DFT results

When neutral lithium at an interstitial site (Li_i) in β-trisilicon tetranitride (28-atom cell, Si-rich) is calculated with PBE (remark: doubtful), the E_form is 2.24 eV.